Computed values

According to r²SCAN, tetragonal Cr4Al3 (space group #139) has a volume per atom of 14 Å³ per atom.
According to r²SCAN, triclinic La3Fe (space group #2) has a volume per atom of 31 Å³ per atom.